GaSb (#216), Fe_Ga at the Ga core of the 90° Shockley partial dislocation, Burgers vector 1/6⟨112⟩, line along ⟨110⟩, glide plane (111), core structure: glide set, with the double-period reconstruction, one defect per 17.3 Å of line by HSE06 on r2SCAN geometries (remark: not checked against measurements; one charge is missing in this method; includes the potential of a charged line, which depends on the cell; an electronic state is unsure) → +1/0 charge-state transition energy at the dislocation core, referenced to the bulk valence band edge 0.16 eV, 0/-1 charge-state transition energy at the dislocation core, referenced to the bulk valence band edge 0.24 eV
GaP (#216), Ni_Ga at the Ga core of the 90° Shockley partial dislocation, Burgers vector 1/6⟨112⟩, line along ⟨110⟩, glide plane (111), core structure: glide set, with the double-period reconstruction, one defect per 15.4 Å of line by r2SCAN meta-GGA (remark: not checked against measurements) → +2/0 charge-state transition energy at the dislocation core, referenced to the bulk valence band edge 0.56 eV, Fermi level above the bulk VBM at which the defect in the bulk changes between charge states 0 and -1 0.47 eV, Fermi level above the bulk VBM at which the defect in the bulk changes between charge states -1 and -2 1.31 eV
GaAs (#216), Ni_Ga at the Ga core of the 30° Shockley partial dislocation, Burgers vector 1/6⟨112⟩, line along ⟨110⟩, glide plane (111), core structure: glide set, with its core atoms paired along the line, one defect per 16.0 Å of line by r2SCAN meta-GGA (remark: not checked against measurements) → Fermi level above the bulk VBM at which the defect in the bulk changes between charge states 0 and -1 0.29 eV
AlN (#186), Ca_Al at an a-type edge threading dislocation, Burgers vector 1/3⟨11-20⟩, line along [0001], glide plane (1-100), core structure: 4 ring, one defect per 10.0 Å of line by r2SCAN meta-GGA (remark: not checked against measurements) → 0/-1 charge-state transition energy at the dislocation core, referenced to the bulk valence band edge 0.71 eV, Fermi level above the bulk VBM at which the defect in the bulk changes between charge states +1 and 0 0.11 eV, Fermi level above the bulk VBM at which the defect in the bulk changes between charge states 0 and -1 0.57 eV
SiC (#186), W_Si at the Si core of the vacancy-type Frank partial dislocation, 4H, 1/4[0001] Burgers vector, ⟨11-20⟩ line, (0001) fault, lowest core configuration found, one defect per 12.3 Å of dislocation line by r2SCAN meta-GGA (remark: not checked against measurements) → +1/0 charge-state transition energy at the dislocation core, referenced to the bulk valence band edge 0.94 eV, 0/-1 charge-state transition energy at the dislocation core, referenced to the bulk valence band edge 1.62 eV, Fermi level above the bulk VBM at which the defect in the bulk changes between charge states +2 and +1 0.77 eV, Fermi level above the bulk VBM at which the defect in the bulk changes between charge states +1 and 0 1.34 eV
Si (#227), Ca_i at the core of the undissociated screw dislocation, Burgers vector 1/2⟨110⟩, line along ⟨110⟩, core structure: glide set, reconstructed with a double period, one defect per 15.4 Å of line by r2SCAN meta-GGA (remark: not checked against measurements) → +1/0 charge-state transition energy at the dislocation core, referenced to the bulk valence band edge 0.43 eV, Fermi level above the bulk VBM at which the defect in the bulk changes between charge states +2 and +1 0.57 eV